Simulation summary

With HSE06+D3, we obtain for Yb3Al5O12 [Ia-3d] a heat of formation of -3.4 eV atom⁻¹.